Relaxed structures from a DFT study of interstitial Cu at the As core of the 90° Shockley partial in AlAs (F-43m)

They can include metastable forms and reference structures, such as a clean host or a free molecule. Learned potentials proposed many of the starting structures, and made any amorphous part.

The defect in the dipole's cell (Al288As288Cu, charge -3), relaxed in r2SCAN:
577
Lattice="19.6482 -19.728 0.0167 22.0094 19.728 -0.0284 0 0 16.0645" pbc="T T T"
As 20.424 -16.863 0.022
Al 22.718 -16.026 0.021
As 15.649 -13.6 0.013
As 22.621 -13.564 0.01
Al 17.972 -12.765 0.015
As 10.974 -10.29 0.022
As 17.962 -10.295 0.009
Al 20.285 -9.466 0.006
As 20.331 -7.003 0.005
Al 22.652 -6.166 0
Al 29.525 -6.205 -0.001
Al 8.616 -6.129 0.018
As 29.584 -3.772 -0.005
As 36.296 -3.785 0.046
As 8.53 -3.67 0.022
As 22.775 -3.707 0
Al 3.846 -2.868 0.024
Al 18.205 -2.884 0
As 25.373 -0.413 -0.005
As 38.277 -0.446 0.017
Al 7.946 0.407 0.039
As 35.415 2.785 -0.007
As 21.173 2.866 -0.006
As 28.132 2.866 0.006
Al 23.504 3.702 -0.002
Al 37.734 3.652 -0.01
Al 16.677 3.758 -0.006
As 30.603 6.124 0.024
As 16.746 6.198 -0.004
As 23.623 6.163 -0.004
Al 32.954 6.936 0.011
Al 19.043 7.003 -0.009
Al 25.953 6.987 0.002
As 19.066 9.452 -0.007
As 25.995 9.452 -0.003
Al 14.456 10.241 0.001
Al 21.373 10.266 -0.004
Al 28.323 10.277 0.005
As 14.435 12.677 0.019
As 21.347 12.716 0.003
As 28.305 12.744 -0.006
Al 16.724 13.512 0.005
Al 23.647 13.557 -0.006
As 23.555 16.011 -0.003
Al 18.898 16.827 0.004
Al 31.867 -2.912 0.056
As 3.513 -0.418 0.101
Al 35.893 0.324 0.112
Al 1.19 0.416 0.065
Al 30.531 3.636 0.06
As 32.215 -0.541 0.163
Al 13.968 0.619 0.254
Al 11.648 0.613 1.366
As 12.262 -3.587 1.86
As 10.957 2.939 1.924
As 16.96 -16.867 2.022
Al 19.266 -16.032 2.028
As 19.161 -13.569 2.02
As 26.061 -13.515 1.99
Al 14.452 -12.795 2.023
Al 21.47 -12.743 2.017
As 14.465 -10.303 2.015
As 21.444 -10.283 2.012
As 28.339 -10.258 1.989
Al 16.8 -9.468 2.019
Al 30.656 -9.487 1.995
Al 9.823 -9.411 2.031
Al 23.751 -9.445 2.01
As 30.655 -7.059 1.992
As 16.85 -6.994 2.022
As 23.786 -6.99 2.007
As 9.844 -6.914 2.022
Al 19.187 -6.173 2.016
Al 26.098 -6.17 1.999
Al 32.944 -6.221 2.045
Al 12.194 -6.075 1.952
As 5.059 -3.671 2.038
As 19.319 -3.71 2.022
As 26.194 -3.716 1.996
Al 21.659 -2.87 2.011
Al 28.507 -2.896 1.985
Al 35.173 -2.853 2.044
Al 14.701 -2.828 1.987
As 21.949 -0.417 2.02
As 28.771 -0.444 1.963
Al 17.53 0.4 2.032
Al 24.284 0.429 2.005
Al 39.388 0.406 2.002
As 4.225 2.872 2.009
As 17.75 2.861 2.003
As 24.645 2.878 2.012
Al 34.177 3.518 2.014
Al 20.052 3.698 2.006
Al 27.012 3.691 2.027
Al 6.484 3.765 1.967
Al 13.223 3.803 1.968
As 34.131 6.046 2.004
As 13.286 6.239 1.996
As 20.167 6.158 2.001
As 27.113 6.163 2.014
Al 8.71 7.031 1.954
Al 15.596 6.996 2.001
Al 22.479 6.989 2.005
Al 29.465 6.962 2.039
As 15.61 9.436 2.005
As 22.525 9.448 2.005
As 29.505 9.451 2.015
Al 17.91 10.254 2.003
Al 24.839 10.287 2.005
As 17.883 12.698 2.007
As 24.825 12.749 2.005
Al 20.171 13.542 2.001
Al 27.143 13.593 2.006
As 20.078 15.993 2
Al 22.356 16.841 1.996
As 22.063 19.296 2.008
As 32.923 -3.793 2.088
Al 7.378 -2.79 2.066
As 34.753 -0.471 2.09
As 15.258 -0.43 2.062
Al 4.69 0.43 2.079
As 31.736 2.748 2.052
As 7.065 -0.338 2.189
Al 31.15 0.302 2.151
As 11.791 -0.392 3.675
Al 11.209 -2.767 3.931
Al 36.009 0.383 3.914
As 20.437 -16.857 4.039
Al 22.735 -16.025 4.037
As 15.678 -13.57 4.028
As 22.624 -13.566 4.026
Al 17.997 -12.746 4.028
Al 24.921 -12.734 4.016
As 10.983 -10.287 4.03
As 17.977 -10.282 4.024
As 24.885 -10.282 4.014
Al 20.298 -9.459 4.021
Al 27.19 -9.474 4.002
Al 13.308 -9.419 4.013
As 20.343 -6.998 4.019
As 27.194 -7.037 4.006
As 13.336 -6.924 3.995
Al 29.511 -6.294 3.998
Al 22.66 -6.161 4.015
Al 15.694 -6.136 4.029
Al 8.692 -6.011 4.033
As 29.515 -3.882 3.978
As 36.318 -3.764 4.02
As 15.796 -3.667 4.04
As 22.786 -3.704 4.014
As 8.73 -3.495 4.043
Al 3.819 -2.87 4.034
Al 18.177 -2.864 4.029
Al 25.11 -2.872 4.006
As 3.483 -0.417 4.032
As 25.385 -0.419 4.008
As 38.345 -0.43 4.028
Al 1.158 0.418 4.029
Al 14.083 0.389 4.037
Al 27.717 0.392 3.962
As 28.19 2.838 4.026
As 35.48 2.835 4.015
As 14.309 2.865 3.963
As 21.176 2.87 4.017
As 7.558 3.022 4.004
Al 16.608 3.684 4
Al 23.505 3.71 4.014
Al 37.788 3.69 4.002
Al 9.858 3.799 3.954
As 16.712 6.142 4.005
As 30.635 6.086 4.046
As 9.852 6.244 3.958
As 23.631 6.172 4.01
Al 32.977 6.94 4.004
Al 12.151 7.036 4
Al 19.017 6.969 4.007
Al 25.959 7.009 4.012
As 19.055 9.423 4.007
As 12.15 9.47 4.002
As 26.018 9.48 4.009
Al 14.464 10.241 4.01
Al 21.357 10.263 4.008
Al 28.35 10.325 4.01
As 14.452 12.673 4.017
As 21.333 12.719 4.007
As 28.369 12.81 4.006
Al 16.735 13.523 4.011
Al 23.634 13.556 4.007
As 23.531 16.012 4.006
Al 18.926 16.84 4.005
Al 31.764 -3.019 4.1
As 18.536 -0.419 4.092
Al 20.867 0.417 4.051
Al 30.625 3.578 4.066
Al 8.072 0.628 4.276
As 31.314 -0.607 4.505
Al 10.383 0.616 5.389
As 28.977 -0.571 5.816
As 34.968 -0.451 5.917
As 10.975 2.953 5.941
As 19.164 -13.566 6.042
As 26.058 -13.514 6.041
Al 14.501 -12.738 6.032
Al 21.474 -12.744 6.037
As 14.486 -10.262 6.022
As 21.444 -10.282 6.032
As 28.339 -10.26 6.013
Al 16.82 -9.451 6.031
Al 30.651 -9.474 6.029
Al 9.823 -9.407 6.032
Al 23.752 -9.448 6.021
As 16.867 -6.987 6.025
As 23.785 -6.994 6.023
As 30.651 -7.04 6.028
As 9.843 -6.913 6.038
Al 32.963 -6.271 6.043
Al 19.203 -6.168 6.028
Al 26.099 -6.187 6.017
Al 12.192 -6.073 6.025
As 5.036 -3.7 6.028
As 19.337 -3.71 6.024
As 26.189 -3.739 6.015
As 12.252 -3.583 6.026
Al 28.508 -2.973 5.978
Al 21.678 -2.87 6.026
Al 35.175 -2.919 6.005
Al 7.343 -2.808 6.034
As 22.006 -0.421 6.035
Al 24.327 0.433 6.019
Al 39.414 0.42 6.029
As 4.212 2.879 6.038
As 17.72 2.86 6.018
As 24.653 2.885 6.016
Al 13.26 3.742 5.98
Al 20.035 3.69 6.017
Al 27.014 3.704 5.998
Al 34.285 3.681 6.022
Al 6.481 3.765 6.038
As 13.282 6.194 5.996
As 20.157 6.151 6.017
As 27.114 6.173 6.015
As 34.185 6.156 6.017
Al 8.711 7.024 5.979
Al 15.588 6.98 6.011
Al 22.471 6.983 6.013
Al 29.462 6.982 6.019
As 15.609 9.423 6.013
As 22.52 9.441 6.01
As 29.503 9.466 6.017
Al 17.91 10.244 6.013
Al 24.834 10.278 6.013
As 17.891 12.689 6.007
As 24.816 12.737 6.01
Al 20.177 13.543 6.014
Al 27.132 13.574 6.007
As 20.087 15.999 6.01
Al 22.368 16.85 6.018
As 22.105 19.311 6.035
As 16.965 -16.857 6.053
Al 19.276 -16.03 6.052
As 32.942 -3.841 6.065
Al 14.661 -2.802 6.068
As 6.783 -0.407 6.102
Al 4.514 0.419 6.071
Al 17.349 0.413 6.083
As 31.947 2.812 6.084
As 14.968 -0.353 6.192
Al 32.687 0.416 6.226
As 10.236 -0.405 7.681
Al 10.847 -2.787 7.94
Al 27.911 0.412 7.896
Al 35.981 0.421 7.923
As 22.625 -13.558 8.05
Al 24.914 -12.691 8.036
As 10.979 -10.262 8.047
As 17.974 -10.28 8.046
As 24.894 -10.243 8.033
Al 20.297 -9.456 8.042
Al 13.32 -9.446 8.037
Al 27.207 -9.438 8.021
As 13.367 -6.967 8.014
As 20.344 -6.992 8.041
As 27.233 -6.989 8.028
Al 15.716 -6.161 8.037
Al 22.666 -6.158 8.035
Al 29.547 -6.196 8.036
As 36.315 -3.797 8
As 15.849 -3.702 8.032
As 22.802 -3.697 8.034
As 29.605 -3.743 8.026
Al 18.209 -2.879 8.037
Al 25.134 -2.857 8.021
As 18.563 -0.434 8.03
As 25.519 -0.41 7.969
As 38.292 -0.45 8.017
Al 20.882 0.417 8.024
As 7.623 2.885 8.017
As 21.171 2.871 8.025
As 28.208 2.866 7.978
As 14.39 3.018 8.015
Al 30.61 3.642 8.021
Al 23.502 3.708 8.018
Al 37.782 3.695 8.034
Al 9.875 3.781 7.956
Al 16.673 3.761 8.028
As 30.628 6.13 8.017
As 9.847 6.225 7.984
As 16.743 6.201 8.025
As 23.62 6.169 8.023
Al 12.152 7.006 8.007
Al 19.041 7.002 8.026
Al 25.951 6.992 8.021
Al 32.968 6.974 8.013
As 12.148 9.446 8.015
As 19.067 9.449 8.025
As 25.995 9.456 8.024
Al 14.463 10.218 8.024
Al 21.373 10.265 8.019
Al 28.323 10.284 8.025
As 14.45 12.652 8.035
As 21.352 12.713 8.01
As 28.306 12.749 8.022
Al 16.738 13.488 8.011
Al 23.65 13.559 8.021
As 23.56 16.015 8.017
Al 18.919 16.813 8.014
As 20.429 -16.857 8.07
Al 22.724 -16.021 8.063
As 15.668 -13.565 8.052
Al 17.993 -12.747 8.051
Al 8.617 -6.127 8.05
As 8.531 -3.669 8.056
Al 31.936 -3.042 8.126
Al 3.851 -2.866 8.051
As 3.519 -0.416 8.121
Al 1.198 0.421 8.075
Al 7.948 0.408 8.074
As 35.454 2.853 8.054
Al 13.963 0.62 8.289
As 32.467 -0.638 8.464
Al 11.646 0.613 9.402
As 34.666 -0.619 9.691
As 12.262 -3.585 9.896
As 26.061 -13.513 10.027
As 21.445 -10.284 10.049
As 28.334 -10.255 10.028
Al 30.646 -9.483 10.04
Al 23.754 -9.44 10.046
As 23.798 -6.984 10.042
As 30.641 -7.049 10.047
Al 19.191 -6.173 10.05
Al 26.113 -6.156 10.036
Al 12.194 -6.072 9.99
As 26.226 -3.699 10.033
Al 35.183 -3.03 10.013
Al 21.674 -2.866 10.039
Al 28.546 -2.886 10.041
Al 14.7 -2.826 10.022
As 22.001 -0.414 10.029
As 28.811 -0.428 9.983
Al 24.359 0.422 9.988
Al 39.408 0.419 9.984
As 4.227 2.872 10.047
As 10.957 2.939 9.957
As 17.75 2.866 10.035
As 24.659 2.877 10.014
Al 34.102 3.602 10.031
Al 20.053 3.703 10.038
Al 27.024 3.685 10.003
Al 6.485 3.766 10.003
Al 13.223 3.802 10.002
As 34.11 6.098 10.02
As 13.286 6.237 10.03
As 20.166 6.162 10.035
As 27.118 6.159 10.019
Al 8.708 7.033 9.992
Al 15.597 6.991 10.035
Al 22.479 6.992 10.035
Al 29.463 6.975 10.033
As 15.611 9.43 10.037
As 22.523 9.452 10.034
As 29.503 9.46 10.031
Al 17.908 10.251 10.034
Al 24.839 10.286 10.034
As 17.883 12.697 10.03
As 24.823 12.749 10.036
Al 20.184 13.508 10.015
Al 27.141 13.591 10.037
As 20.102 15.947 9.991
Al 22.364 16.836 10.016
As 22.076 19.295 10.011
As 16.939 -16.88 10.073
Al 19.257 -16.039 10.08
As 19.151 -13.578 10.062
Al 14.45 -12.802 10.065
Al 21.464 -12.745 10.057
As 14.466 -10.308 10.055
Al 16.799 -9.472 10.057
Al 9.823 -9.408 10.064
As 16.853 -6.997 10.058
As 9.844 -6.912 10.057
Al 32.961 -6.333 10.085
As 32.95 -3.926 10.134
As 5.056 -3.673 10.07
As 19.33 -3.708 10.054
Al 7.376 -2.792 10.1
As 15.257 -0.428 10.096
Al 4.684 0.428 10.111
Al 17.528 0.404 10.065
As 31.679 2.829 10.072
As 7.061 -0.34 10.221
Al 31.103 0.411 10.174
As 11.79 -0.392 11.711
As 24.898 -10.265 12.049
Al 27.203 -9.437 12.039
As 27.228 -6.987 12.045
As 13.335 -6.932 12.029
Al 22.655 -6.166 12.047
As 22.793 -3.707 12.043
Al 25.12 -2.864 12.041
Al 11.205 -2.766 11.965
As 38.561 -0.555 11.996
As 25.409 -0.411 12.021
Al 27.738 0.432 12.016
Al 34.386 0.356 12.004
As 35.202 2.733 12.04
As 14.311 2.864 11.995
As 21.187 2.868 12.04
As 28.138 2.876 12.038
As 7.56 3.02 12.037
Al 16.61 3.686 12.035
Al 23.519 3.703 12.032
Al 9.858 3.796 11.987
As 16.713 6.145 12.042
As 9.853 6.242 11.991
As 23.637 6.168 12.036
Al 12.151 7.033 12.033
Al 19.017 6.974 12.043
Al 25.968 6.997 12.034
As 19.051 9.429 12.043
As 12.151 9.466 12.035
As 26.019 9.471 12.037
Al 21.357 10.259 12.043
Al 28.35 10.318 12.041
As 21.329 12.713 12.043
As 28.366 12.805 12.038
Al 16.737 13.523 12.039
Al 23.63 13.552 12.04
As 23.523 16.009 12.038
Al 19.017 16.761 12.03
As 20.434 -16.868 12.077
Al 22.731 -16.026 12.072
As 15.598 -13.707 12.066
As 22.625 -13.565 12.061
Al 17.931 -12.818 12.066
Al 24.923 -12.723 12.05
As 10.977 -10.289 12.068
As 17.948 -10.336 12.058
Al 20.273 -9.486 12.055
Al 13.304 -9.429 12.053
As 20.335 -7.018 12.051
Al 29.541 -6.187 12.054
Al 15.692 -6.141 12.062
Al 8.689 -6.015 12.069
As 15.797 -3.671 12.071
As 29.607 -3.735 12.057
As 36.349 -3.75 12.053
As 8.726 -3.498 12.077
Al 3.812 -2.875 12.067
Al 18.179 -2.865 12.055
Al 31.916 -2.942 12.118
As 3.474 -0.422 12.062
As 18.551 -0.42 12.112
Al 1.143 0.403 12.063
Al 14.083 0.39 12.071
Al 20.888 0.414 12.059
Al 37.648 3.503 12.051
Al 30.525 3.664 12.098
As 30.602 6.142 12.059
Al 32.956 6.939 12.052
Al 14.471 10.22 12.054
As 14.464 12.645 12.075
As 32.067 -0.477 12.167
Al 8.066 0.625 12.311
Cu 36.513 -0.509 12.905
Al 10.379 0.614 13.421
As 28.335 -10.261 14.043
Al 21.668 -2.878 14.049
As 28.775 -0.425 14.034
Al 24.315 0.429 14.037
As 10.976 2.95 13.973
As 17.728 2.859 14.048
As 24.642 2.881 14.049
Al 13.262 3.739 14.012
Al 20.045 3.687 14.045
As 20.163 6.15 14.048
As 13.284 6.19 14.027
Al 8.709 7.024 14.008
Al 22.479 6.979 14.046
As 22.519 9.439 14.048
Al 17.905 10.256 14.05
Al 24.836 10.272 14.046
As 24.811 12.732 14.044
Al 27.128 13.568 14.042
As 16.923 -16.921 14.077
Al 19.234 -16.057 14.073
As 19.141 -13.592 14.071
As 26.057 -13.516 14.071
Al 14.436 -12.82 14.067
Al 21.456 -12.755 14.066
As 14.46 -10.323 14.051
As 21.437 -10.291 14.062
Al 16.793 -9.487 14.061
Al 30.644 -9.473 14.055
Al 9.822 -9.416 14.075
Al 23.746 -9.444 14.052
As 16.854 -7.015 14.054
As 23.787 -6.988 14.055
As 30.64 -7.043 14.059
As 9.842 -6.919 14.073
Al 32.944 -6.269 14.083
Al 19.189 -6.184 14.056
Al 26.102 -6.158 14.051
Al 12.189 -6.076 14.056
As 32.94 -3.858 14.118
As 5.029 -3.704 14.063
As 19.328 -3.723 14.05
As 26.207 -3.704 14.052
As 12.252 -3.585 14.057
Al 35.191 -2.961 14.091
Al 28.522 -2.875 14.065
Al 7.337 -2.81 14.067
Al 14.661 -2.803 14.097
As 6.773 -0.41 14.135
As 21.997 -0.429 14.053
Al 4.501 0.413 14.106
Al 17.359 0.411 14.106
Al 39.411 0.359 14.074
As 31.656 2.784 14.112
As 4.213 2.875 14.069
Al 34.074 3.546 14.093
Al 26.995 3.706 14.057
Al 6.481 3.763 14.068
As 34.104 6.06 14.066
As 27.108 6.173 14.053
Al 15.589 6.98 14.051
Al 29.454 6.984 14.073
As 15.609 9.422 14.063
As 29.499 9.466 14.057
As 17.877 12.704 14.054
Al 20.177 13.522 14.065
As 20.093 15.963 14.084
Al 22.364 16.839 14.061
As 22.12 19.3 14.089
As 14.975 -0.354 14.221
As 34.702 -0.594 14.28
Al 31.13 0.32 14.261
As 10.235 -0.406 15.712
As 13.363 -6.98 16.04
Al 10.846 -2.789 15.97
Al 27.704 0.42 16.037
As 7.624 2.884 16.047
As 14.393 3.018 16.046
Al 9.876 3.78 15.986
As 9.848 6.224 16.012
Al 12.154 7.005 16.035
As 12.151 9.442 16.037
Al 24.909 -12.696 16.064
As 24.887 -10.25 16.062
Al 13.31 -9.462 16.062
Al 27.198 -9.445 16.051
As 27.215 -7.001 16.056
Al 15.711 -6.169 16.063
As 15.846 -3.708 16.06
Al 25.098 -2.865 16.056
As 18.561 -0.439 16.057
Al 20.879 0.413 16.051
